| compound | symmetry | case | functional | remark | result |
|---|---|---|---|---|---|
| Si(111), with one H on each top Si atom | - | etch step OH(g) → OH (on its neighbour Si and a further Si), with the surface's Si-Si parted (the first reaction of OH• near the Si-Si back bond of (*Si)2Si(OH)2; once the site has reacted with 1 H2O), 1.15 nm² cell | RPBE//r2SCAN+rVV10 | r2SCAN+rVV10 missed its lab check on barriers; a barrierless path may exist; a lower path may exist; another bond may react more easily; its electronic state is in doubt; semilocal DFT tends to lower or remove radicals' barriers | activation energy referenced to the starting configuration of the path 0.51 eV; TS energy relative to separated reactants -1.28 eV; reverse activation energy from an intermediate -0.01 eV; overall energy barrier (largest energy rise from any state to any later state) 0.58 eV |
| bare (0001) face of beta-Si₃N₄ | - | As atom (in AsH; bonded to H, and to N and Si of the surface) of reacted AsH3 (split into AsH (on N and Si), H (on Si) and H (on N)), at a coverage of 0.67/nm² | HSE06 ΔSCF on r2SCAN+rVV10 geometries | its lab check passed, but had no case like this; the surface is metastable, as it has a lower form; its calibration, in a metal, may not carry over; other products may be lower | EB(As 3d5/2) (adsorbate-free surface E_vac = 0, calibrated to one experimental line) 47.78 eV |
| amorphous 4:1:1 indium-gallium-zinc oxide | - | O atom (neighbours Ga at 1.81 Å (which has 4 O), Zn at 1.96 Å (4 O), In at 2.11 Å (6 O)), defect-free, quenched sample 7, rearranged to a lower-energy structure, broadened by 1 eV, energy axis aligned to the experimental ZnO peak | r2SCAN with half a core hole | such values missed their lab check; a learned potential made the glass | photon energy at which the O K-edge absorption cross section first reaches 0.25 Mb 532.12 eV; intensity-weighted mean energy of the O K-edge absorption (528–548 eV) 538.64 eV; O K-edge NEXAFS peak energy (sole peak) 537.7 eV |
| HfO2 | Pca21 | interstitial Co, in the lowest form on its migration path | r2SCAN | the supercell may bias an open shell's anisotropy; not checked against measurements | algebraically smallest eigenvalue of Pij, the elastic dipole tensor, in the 0 charge state (positive if the crystal expands) 9.9 eV; intermediate principal elastic dipole component, charge 0 (sign convention: positive = expansive) 11.9 eV; maximum eigenvalue of the elastic dipole tensor Pij for q = 0 (positive = expansive) 14.6 eV |
| amorphous 3:2:1 indium-gallium-zinc oxide | - | O atom (bonded to 1 In, 1 Ga and 1 Zn; 2.72 Å from the defect) at an O vacancy (charge 0; the missing O was bonded to 1 In, 2 Ga and 1 Zn; nearest metals In at 1.6 Å, Ga at 1.6 Å, Ga at 2.7 Å, Zn at 3.1 Å and Ga at 3.2 Å) | HSE06 on r2SCAN geometries | such values missed their lab check; a learned potential made the glass; the structure isn't a minimum in HSE06 | ¹⁷O quadrupole coupling constant (C_Q) 5.94 MHz |
| reaction HfBr₄* + SiH₃* → HfBr₃* + SiH₃Br* on Si-terminated HfSi(210) (axes b < c < a) | - | - | optB88-vdW//rev-vdW-DF2 | this method puts whole depositions too far uphill | ΔrE for separately adsorbed species 0.34 eV |
| gallium nitride | - | P–P defect pair (P_N–P_N), Q = +1, S = 1/2, point group ~Cs | PBEsol on HSE06 geometries | this charge is never the stable one | net unpaired spin on all gallium atoms combined 0.17 electrons; net unpaired spin on all nitrogen atoms combined 0.35 electrons; net unpaired spin on all phosphorus atoms combined 0.48 electrons |
| InAlP₂ (P-4m2) with 3.12% of the P sites occupied by S (6.8×10²⁰ cm⁻³) | - | non-SOC calculation, ordered alloy host at its undoped r2SCAN lattice constants, periodic neutral impurity array | r2SCAN | the same calculation in HSE06 missed its lab check | electron optical mass (pristine host, rigid-band model, same carrier concentration) 0.429 m_0; unscreened plasmon energy of the undoped host at matched electron density in the rigid-band approximation (RBA) 1.48 eV |
| NH₂ on the unhydroxylated, clean rutile SnO₂(110) slab | - | non-dissociative adsorption, θ = 0.78 nm⁻² | r2SCAN+rVV10 | - | surface distortion energy 0.19 eV; adsorbate preparation energy 0.13 eV; ΔE_int of the deformed adsorbate and slab -2.02 eV; dispersion component of the adsorption energy from the nonlocal correlation functional -0.15 eV; zero-point energy change upon adsorption (ΔZPE) 0.12 eV |
| the gas-phase ligand exchange NiCl2 + AlI3 → NiClI + AlClI2 | - | - | ωB97X-D3(BJ) | - | new Ni–I bond length in the first product 2.37 angstrom; Mayer bond order of the first product's new nickel–iodine bond 1.31; partial atomic charge (Hirshfeld) on Ni in product 1 0.34 e |
| OH-terminated anatase TiO₂(001) (4.7 terminal OH nm⁻²) | - | surface O atom (bonded to Ti, and to Ti of the adsorbate; 0.4 Å above the adsorbate-free surface's top heavy atom) beside the adsorbed product of the step O-TiBr3* + H2O → O-TiBr2(OH)* + HBr (earlier: TiBr4 binds at O-H and loses Br as HBr), at a coverage of 0.78/nm² | r2SCAN on r2SCAN+rVV10 geometries | the real surface's full reconstruction is left out; the product may have lower forms | Bader atomic charge q(O) in the electronic ground state -1.05 e; Bader charge on core-ionised O, counting the hole's positive charge -0.69 e |
| a-InGaZnO₄ cooled at a rate of 3 × 10¹² K/s | - | O atom (neighbours Ga at 1.81 Å (which has 4 O), Ga at 1.94 Å (5 O), In at 2.29 Å (6 O), In at 2.29 Å (6 O)), undefected host, quenched structure no. 8, broadening width 1 eV, energies corrected to reproduce the experimental peak in ZnO | LAK with a full core hole on r2SCAN geometries | not checked against measurements; a learned potential made the glass | cross section at the 1st of 2 maxima in the O K-edge NEXAFS spectrum 0.81 Mb; σ_abs at O K-edge peak 2 of 2 0.97 Mb |
| gaseous MgCp(tBu) | - | name: (tert-butyl)(cyclopentadienyl)magnesium | binary-encounter-Bethe (BEB) theory on G0W0 levels//ωB97X-D3(BJ) | not checked against measurements | total EI cross section (8 eV) 0.0145 Å²; total EI cross section (10 eV) 0.904 Å²; total EI cross section (12 eV) 2.27 Å²; total EI cross section (15 eV) 5.31 Å²; total EI cross section (20 eV) 11.5 Å²; total EI cross section (30 eV) 20.0 Å² |
| amorphous SiO₂ surface carrying 4.1 × 10¹⁴ OH/cm² | - | band of the scissor of CH2 bonded to C and N (mixed with the antisymmetric deformation of CH3 bonded to C; antisymmetric deformation of CH3 bonded to N; one mode per cell) at the reacting site before the step (O)2Hf(NEtMe)2* + H2O → (O)2Hf(NEtMe)(OH)* + HNEtMe (earlier: Hf(NEtMe)4 binds at O-H and loses NEtMe as HNEtMe, then the grafted group loses NEtMe as HNEtMe to another O-H), A_cell = 1.5 nm² | rev-vdW-DF2 | such values missed their lab check in r2SCAN+rVV10; one small patch, and a learned potential made the glass | harmonic normal-mode frequency 1460 cm⁻¹ |
| Ag(111) (clean surface) | - | ordered monolayer of the alkyne C12H5F17 (R-C≡CH → RCC* + ½ H2, R = 1H,1H,2H,2H-perfluorodecyl) | BEEF-vdW on rev-vdW-DF2 geometries | not checked against measurements; a small difference, which magnifies errors | differential reaction energy per molecule from 2.32 to 2.78 molecules/nm² (negative = favorable) -0.8 eV; differential reaction energy per molecule from 2.78 to 3.47 molecules/nm² (negative = favorable) -0.8 eV |
| As dangling bond (back-bonded to two Ga and one In) near the Al₂O₃/In₀.₅Ga₀.₅As(110) interface | - | 1.0 Å into the In0.5Ga0.5As from interface 1, the upper (110) face of In0.5Ga0.5As against Al2O3, total charge 0, reaction: among the atoms of As• + HCl, a step that breaks As-Ga, Al-O, Al-O, Al-O, Al-Cl and O-H and forms As-Cl, Ga-O, Al-O, Al-H, O-Al, Al-O and Al-H | HSE06 + transition-state theory with a kT/h prefactor | one path at one site in one model; a more direct path may be much lower; may include a change elsewhere in the stack; the reactants have a lower arrangement; not checked against measurements | decadic logarithm of the forward rate constant in 1/s, corrected for zero-point energy, at 125 °C -15.6; decadic logarithm of the forward rate constant in 1/s, corrected for zero-point energy, at 400 °C -3.7 |
| reaction Al(iPr-amd)(CH3)2* → Al(CH3)2* + iPr-amd* on Co(0001) | - | iPr-amd: N,N'-diisopropylacetamidinate | optB88-vdW//rev-vdW-DF2 | this method puts whole depositions too far uphill | ΔrE for separately adsorbed species 0.09 eV |
| O vacancy near the interface of orthorhombic Hf₀.₅Zr₀.₅O₂(100) on amorphous SiO₂ | - | 3.0 Å into the orthorhombic Hf0.5Zr0.5O2 from interface 1, total charge +2, reaction: H in the O vacancy + H on a nearby anion → the vacancy + H2 | HISS | one path at one site in one model; not checked against measurements | reverse energy barrier 0.44 eV |
| Mo(110) with half a monolayer of O adsorbed at three-fold hollows in a (2×1) pattern | - | C atom (in C3H7O; bonded to H, O and 2 C) of reacted Ti(OiPr)4 (split into C9H21O3Ti (on Mo and O) and C3H7O (on Mo)), at a coverage of 0.55/nm² | r2SCAN+rVV10 | other products may be lower | bond length d(C-H) 1.09 angstrom; bond length d(C-O) 1.47 angstrom; min. C-C bond distance 1.50 angstrom; upper end of the C–C bond-length range 1.51 angstrom; vertical offset Δz from the highest non-H atom of the pre-adsorption surface 1.7 angstrom |
| cation–anion codoped Pca2₁ ZrO₂ (La on 6.25% of cation sites, H on 3.12% of anion sites) | - | zero stress, single Zr₃₀La₂O₆₂H₂ SQS cell, homogeneous polarization switching with polar and spacer layers interchanged | PBEsol | the same calculation in r2SCAN+rVV10 missed its lab check; real films switch at far lower fields | theoretical intrinsic coercivity from the steepest slope of the polarization-reversal path, forward 9.3 MV/cm; intrinsic switching field from the maximum slope of the energy path, backward 6.9 MV/cm |
| OH/H-terminated Si₀.₅Ge₀.₅(100) (OH on Si and H on Ge of each dimer, alternating sides along the row) | - | Al atom (in C2H6Al; bonded to 2 C, and to O of the surface) of reacted AlMe3 (split into C2H7AlO (with OH from the slab, with no bond to the surface) and CH3 (on Si)), at a coverage of 0.82/nm² | r2SCAN on r2SCAN+rVV10 geometries | one random arrangement of the alloy; other products may be lower | Bader atomic charge q(Al) in the electronic ground state 2.31 e; Bader charge on core-ionised Al, counting the hole's positive charge 2.40 e; extra electrons in the adsorbate's Bader volumes with the core hole relative to the ground state (overestimate of charge transfer) 0.38 |
| the first transition state in the aqueous oxidation of the Si-C bond of Si(OH)2F-CH3 (a cluster model of a low-k organosilicate) by H2SO5 | - | 3 further explicit waters, etchant at 1 mol/L, its parts already together, multistep oxidation; at this point: Si-O forms and 2 H transfers | ωB97M-V/SMD//B3LYP-D4 | - | WBI of the Si–C bond to the leaving group 0.81; intrinsic atomic orbital partial charge on the central silicon atom 1.86 e; leaving-carbon IAO charge -0.93 e; Si-O Wiberg bond order (forming bond) 0.30 |
| orthorhombic molybdenum mononitride | Pnma, No. 62 | Ga diffusing by the vacancy mechanism, replacing molybdenum, paired with a molybdenum vacancy, axes b < c < a, rich limits from the pure elements or spontaneous vacancy formation, competing compounds not considered | RPBE on r2SCAN geometries | the same calculation in r2SCAN missed its lab check; the perfect host can distort, which makes this less sure; a structure wasn't relaxed in its final electronic state; diffusion in real samples may be far faster | Ea for diffusion, equilibrium cv, Mo-rich 2.94 eV; Ea for diffusion, equilibrium cv, N-rich 2.51 eV |
| reaction HI* → H* + I* on Ru(0001) precovered with 1.9 (MeCp) per nm² | - | lateral cell area: 1.59 nm² | harmonic transition-state theory on r2SCAN+rVV10//rev-vdW-DF2 | the same calculation in rev-vdW-DF2 missed its lab check on clean surfaces' barriers | log10 of the forward rate constant in s⁻¹ at 200 °C 10.4; log10 of the forward rate constant in s⁻¹ at 300 °C 10.8; log10 of the forward rate constant in s⁻¹ at 400 °C 11.1; log10 of the reverse rate constant in s⁻¹ at 300 °C, per site at unit coverages -11.6 |